According to vdW-DF, Al₂GaPtCa (space group I4mm) has a volume of 20.4 A^3/atom.